Calculated properties

vertical BiBrTe/HfSe2 heterostructure of monolayers by r2SCAN+rVV10 with HSE06 band edges -> conduction-band edge of BiBrTe above that of HfSe2 0.101 eV
Ge4As2Te7 (R-3m, rhombohedral), conduction-band electrons by r2SCAN + SOC (remark: The undoped crystal's own electrons and holes change the coefficient by 10 μV/K or more up to 10¹⁹ per cm³ at 300 K, up to 10²⁰ at 600 K and up to 10²⁰ at 900 K, and the second set's often at heavier doping and lower temperature too. Those values, of which some even have their sign reversed, hang on the gap, and on giving electrons and holes the same relaxation time. r2SCAN can close a real gap) -> Seebeck coefficient S at T = 900 K and doping concentration 1e+18 cm⁻³ 59 uV/K, Seebeck coefficient S at T = 900 K and doping concentration 1e+19 cm⁻³ 43 uV/K, Seebeck coefficient S at T = 900 K and doping concentration 1e+21 cm⁻³ -135 uV/K
Cu2MoO4 (Fddd, orthorhombic) by GW (G0W0@r2SCAN) -> calculated direct gap Eg^dir 2.69 eV, quasiparticle renormalization factor Z at the VBM 0.67, CBM quasiparticle weight Z 0.72, calculated SOC-corrected band gap 2.67 eV, calculated Eg^dir (with SOC) 2.68 eV
Au2InSn (Pmmn, orthorhombic) by r2SCAN -> electric field gradient (EFG) Vzz at gold nuclei -14.8 ×10²¹ V/m², electric field gradient asymmetry η at the gold nucleus 0.11, absolute value of the nuclear quadrupole coupling constant of gold 195 MHz, position of the highest-frequency peak in the gold NQR spectrum 97.9 MHz
KHgCrF6 (P-31c) by r2SCAN + SOC -> local orbital moment on Cr with [−0.02 0 1] as the spin quantisation axis -0.027 Bohr magnetons
MnNiAu (Cmcm, orthorhombic) by r2SCAN + SOC -> magnetic anisotropy constant K 0.063 MJ/m³, MAE 0.0084 meV per magnetic atom
K2Mg(H2P2O7)2·2H2O (P-1, triclinic), absolute temperature 300 K by r2SCAN -> lattice thermal conductivity along the a axis within a single 100 nm grain 1.4 W/mK, lattice thermal conductivity κL of an individual 100 nm crystallite along the c axis 1.4 W/mK
BaAu2F12 (P-4m2, tetragonal), 197Au nuclear gamma resonance (NGR) spectrum by r2SCAN+rVV10 -> Mössbauer quadrupole splitting of gold -0.56 mm/s, electric field gradient (EFG) Vzz at gold nuclei -5.20 ×10²¹ V/m², electric field gradient asymmetry η at the gold nucleus 0.29
CuNbO3 (P21/c, monoclinic), substitutional titanium on the niobium site (Ti_Nb) by r2SCAN with HSE06 band edges (remark: further charges may be stable) -> acceptor level (0/-1) above Ev 0.94 eV, acceptor level (0/-1) below Ec 0.87 eV
Sc5IrAl4 (P4/mmm, tetragonal), 193Ir nuclear gamma resonance (NGR) spectrum by r2SCAN -> Mössbauer quadrupole splitting of iridium -1.90 mm/s, electric field gradient (EFG) Vzz at iridium nuclei -12.3 ×10²¹ V/m², electric field gradient asymmetry η at the iridium nucleus 0.00
VAu2 (Immm) by r2SCAN -> absolute value of the nuclear quadrupole coupling constant of gold 195 MHz, position of the highest-frequency peak in the gold NQR spectrum 97.8 MHz
La2Ni3IrGe4 (P-4m2) by r2SCAN + SOC -> magnetic anisotropy constant K -0.45 MJ/m³, MAE -0.49 meV per magnetic atom